Simulation summary

B3LYP-D4/C-PCM with no outer waters gives aqueous-phase [Ru(C2H4NO2)2(H2O)2]+ (octahedral, doublet, ligand bound by 2 amine N and 2 carboxyl O; ligand, in any protonation state: glycinate) a Ru–O coordination distance for the bound carboxyl group of 1.983 angstrom, a r(Ru–N_amine) of 2.112 angstrom and a bond length R(Ru–OH₂) of 2.098 angstrom.